| compound | symmetry | system | theory | remark | result |
|---|---|---|---|---|---|
| 3C-SiC (space group F-43m) doped with 1.5×10²¹ cm⁻³ Bi occupying 3.12% of the C sites | - | periodically doped with neutral impurities, r2SCAN cell parameters from before doping, excluding SOC | LAK on r2SCAN geometries | the same calculation in HSE06 missed its lab check | optical effective mass (undoped host with as many electrons in rigid bands) 0.379 m_e; unscreened plasma energy (undoped host with as many electrons in rigid bands) 2.34 eV |
| a single Cu adatom at a close-packed step, with Ti in every second site of its edge, of Cu(100) | - | - | transition-state theory on r2SCAN+rVV10 with PBEsol's prefactor | this method missed its lab check on barriers; the added element's arrangement is assumed | rate per path of hopping along the step's foot (25 °C) 23000 s⁻¹; rate per path of hopping along the step's foot (100 °C) 1e+06 s⁻¹; rate per path of hopping along the step's foot (250 °C) 7.9e+07 s⁻¹; rate per path of hopping along the step's foot (400 °C) 8.7e+08 s⁻¹ |
| gaseous As(OH)2 | - | name: dihydroxoarsenic | binary-encounter-Bethe (BEB) theory on Hartree-Fock orbitals with an ωB97M-V threshold | not checked against measurements | total electron-impact ionization cross section at 50 eV 6.40 Å²; total electron-impact ionization cross section at 70 eV 6.90 Å²; total electron-impact ionization cross section at 100 eV 6.85 Å²; total electron-impact ionization cross section at 200 eV 5.61 Å²; total electron-impact ionization cross section at 500 eV 3.38 Å²; total electron-impact ionization cross section at 1000 eV 2.07 Å² |
| rock salt AlN with Ca on 25% of the cation sites and Ti on 25% of the cation sites | - | stress-free, one quasi-random Al24Ca12Ti12N48 cell | r2SCAN+rVV10 | - | mean Bader charge of Al 2.50 e; mean Bader charge of Ti 2.06 e; mean Bader charge of Ca 1.40 e; mean Bader charge of N -2.12 e |
| free-standing monolayer MoSi2N4 | - | - | dielectric-dependent range-separated hybrid r2SCAN | such values missed their lab check | valence band maximum relative to the vacuum level -6.03 eV |
| monoclinic HfZrO4 (HZO) | Pc | oxygen–zirconium divacancy, polar orthorhombic phase, Hf and Zr in alternate (001) planes, charge -3, spin 1/2, on the O site with 1 Hf and 2 Zr at a mean 2.11 Å, about C1 symmetry, nucleus: Hf with 7 O at 2.03 to 2.28 Å, 3.5 Å from the atom with the most spin | PBEsol on HSE06 geometries | - | net spin on the atom (in its Voronoi cell) 0.012 electrons |
| sp²-bonded amorphous BN | - | one He atom | transition-state theory on PBE0-D3(BJ) on r2SCAN+rVV10 geometries | not checked against measurements; the glass is a bond-switching model; uncertain by an order of magnitude or more; a real film may be far more permeable | log10 of the permeability in mol/(m s Pa) (dilute gas, 25 °C, median over 5 cells) -31.3; log10 of the permeability in mol/(m s Pa) (dilute gas, 200 °C, median over 5 cells) -24.7; log10 of the permeability in mol/(m s Pa) (dilute gas, 400 °C, median over 5 cells) -21.3 |
| amorphous TiO2 with 4.1 OH/nm² | - | reaction O-H* + HfCl4 → O-HfCl3* + HCl at a full inhibitor layer of acetylacetone (enol) (bound by Hacac + OH* → C5H7O2* + H2O; 2.0 per nm²), less one molecule per cell,, surface cell area 1.46 nm² | rev-vdW-DF2//r2SCAN+rVV10 | not checked against measurements; one patch of a glass that a learned potential made | transition-state energy (relative to the separated reactants) -0.63 eV; activation barrier (from the adsorbed state) 0.72 eV; shift of the transition-state energy by the inhibitor (inhibited less uninhibited surface, each at its best site) 0.54 eV; reaction energy (from the separated reactants to the adsorbed products) -1.20 eV; reaction energy (from the separated reactants to the separated products) -0.84 eV |
| rutile TiO2 with 4 Al for Ti and 4 Ta for Ti in 8 formula units | - | lowest arrangement found, stress-free, space group P-421m | DD-PBE0 on r2SCAN+rVV10 geometries | not checked against measurements | theoretical band gap 4.74 eV |
| an isolated pair of neutral Na and Lu atoms | - | lowest electronic state found, classical scattering by the repulsive part of the potential, by centre-of-mass energy | scalar-relativistic LDA | not checked against measurements | momentum-transfer cross section (at 100 eV) 3.51 Å²; momentum-transfer cross section (at 300 eV) 2.03 Å²; momentum-transfer cross section (at 1000 eV) 1.06 Å²; momentum-transfer cross section (at 3000 eV) 0.529 Å² |
| oxygen vacancy near the a-SiO2/a-InGaZnO4 interface | - | at a depth of 1.3 Å in amorphous InGaZnO4 from interface 1, with 1 Ga and 2 In nearest neighbors, EF = E_VBM of a-InGaZnO4, relative to molecular O2 | HSE06 | one site in one model; not converged with the cell's size; a lower structure may be missing; not checked against measurements | formation energy (charge +2) -1.97 eV |
| amorphous oxide with a metal composition of In:Ga:Zn = 2:1:2 | - | Zn atom (bonded to 4 O; 2.59 Å from the defect) at interstitial H (charge -1; as a hydroxyl; nearest metals Zn at 2.6 Å, In at 2.7 Å, In at 2.7 Å, Zn at 2.9 Å and In at 2.9 Å) | r2SCAN | not checked against measurements; a learned potential made the glass; it may ionize in a larger cell; metals trap two of the electrons, and in HSE06 such forms are almost never as stable as charge +1; without the cell's charged background, about 0.2 eV higher per unit of positive charge; with the core hole its sign may differ | initial-state Zn 1s binding-energy shift (relative to its element's mean in the defect-free film) 0.11 eV; initial-state Zn 1s binding-energy shift (relative to the same atom without the defect) 0.02 eV |